DFT results

r2SCAN on HSE06 geometries gives a vacancy of Sn in rutile SnO2 [P42/mnm] (charge -2, spin 1, about Ci symmetry, nucleus: Sn with 6 O at 2.04 to 2.07 Å, 3.96 Å from the atom with the most spin, mean of 2 alike) (remark: this charge is never the stable one; the isotropic part lacks core polarization) an isotropic ¹¹⁹Sn hyperfine coupling constant A_iso of 14.6 MHz and a ¹¹⁹Sn dipolar hyperfine coupling T (A∥ = a_iso + 2T) of -0.26 MHz.